Calculations on CoRh9 (#12) with DFT-r2SCAN yield a density of 12.11 g/cm³, an energy above competing phases of 19 meV/atom, a cohesive energy of 5.35 eV/atom and a states at Fermi level of 1.12 per eV per atom.

With DFT-r2SCAN, we obtain for Co2PtO6 (#162) a density of 6.86 g/cm³, an energy above competing phases of 94 meV/atom and a cohesive energy of 4.43 eV/atom.

Calculations on NpAuHg (P63/mmc) with DFT-r2SCAN yield a density of 15.29 g/cm³, an energy above competing phases of -39 meV/atom, a cohesive energy of 3.25 eV/atom and a states at Fermi level of 0.50 per eV per atom.

Calculations on Ti3Ru3AlGe2 (P-62m) with DFT-r2SCAN yield a density of 7.86 g/cm³, an energy above competing phases of 58 meV/atom, a cohesive energy of 5.64 eV/atom and a states at Fermi level of 0.39 per eV per atom.

With DFT-PBE, we obtain for scandium nitride (#63) a density of 3.65 g/cm³, an energy above competing phases of 330 meV/atom and a cohesive energy of 6.27 eV/atom. Measurements on ScN (Fm-3m) find a density of 4.298 g/cm³ (X-ray). Measurements on ScN (rock-salt, Fm-3m) find a cohesive energy of 6.7 eV per atom.

Calculations on CsNbTe3 (#186) with DFT-r2SCAN yield a density of 5.38 g/cm³, a cohesive energy of 3.56 eV/atom and a states at Fermi level of 0.22 per eV per atom.

With DFT-r2SCAN, we obtain for Sm2MgPt2 (#127) a density of 10.35 g/cm³, an energy above competing phases of 41 meV/atom and a states at Fermi level of 0.67 per eV per atom.

With r²SCAN+rVV10, we obtain for Cs2MgPdF6 (#139) a density of 5.10 g/cm³ and a cohesive energy of 4.15 eV/atom.